Simulation summary

Formula	Functional	Length of the newly formed Rh–I bond in the first product [Å]	First-product Mayer bond order for the newly created Rh–I bond	Hirshfeld atomic charge of rhodium in product 1 [e]	new H–C bond length in the second product [Å]	Mayer bond order of the second product's new hydrogen–carbon bond
gas-phase protolysis Rh(C2H4)2Cp + HI → Rh(C2H4)2I + CpH	ωB97X-D3(BJ)	2.56	0.90	0.33	1.11	0.92